Simulation summary

Formula; Space group; System; Theory; Result
AsCu₂Hf₂PSiSn; No. 24; -; r2SCAN meta-GGA; "density 9.271 g/cm³; mean distance to the nearest neighbour 2.576 Å; lattice constant a 5.254 Å; lattice constant b 5.260 Å; lattice constant c 19.10 Å; mean distance from As to its 8 nearest neighbours 2.638 Å"
H₂HfSe; No. 166; -; rVV10; formation energy -0.71 eV/atom
Ag2PdF4; P21/c; (010) surface, 4.4 Å film; DFT (PBEsol); calculated band gap 1.39 eV
Y3CuAl3Si2; P31m; Sn substituting for Al, 1 in 9; HSE12s; density of states within about 0.4 eV of the Fermi level 0.304 states/eV per atom
Ag₄PtTi₇; No. 12; -; DFT (PBEsol); "density 8.255 g/cm³; mean distance to the nearest neighbour 2.696 Å; lattice constant a 8.266 Å; lattice constant b 8.409 Å; lattice constant c 5.946 Å; β of the conventional cell 110.6 °"
GdNbO4; C2/c; (010) surface, 5.5 Å film; DFT (PBEsol); ionization potential 7.01 eV
K₈Na₃Tl₁₃; No. 166; neutral antisite Na on the Tl sublattice (Na_Tl) (next to 4 K, 2 Na and 6 Tl), 24-site supercell; DFT (PBEsol); density of states within about 0.4 eV of the Fermi level 0.428 states/eV per atom
TiW; No. 59; neutral Ti vacancy (V_Ti) (next to 6 Ti and 8 W), 32-site supercell; r2SCAN meta-GGA; "mean outward shift of the defect site's first shell of neighbours -0.049 Å; largest shift of a host atom 0.154 Å"